Simulation summary

Within r²SCAN, Fe3Rh [P6_3/mmc] is found to have a cell volume per atom of 12.9 Å³ per atom.